Calculated properties

1. N₂PSnZr₄ (112̄0) surface [#187], 8.3 Å thick layer: HSE12s vacuum work function 3.3 eV
2. Ga₅Sr (101̄0) surface [#191], 11.8 Å thick layer: DFT (PBEsol) vacuum work function 4.1 eV
3. TiTaAlN [P-6m2], (11-20) surface, 4.5 Å film: DFT (PBEsol) vacuum work function 3.7 eV
4. GeTa (001) surface [#198], 10.2 Å thick layer: DFT (r2SCAN) vacuum work function 4.2 eV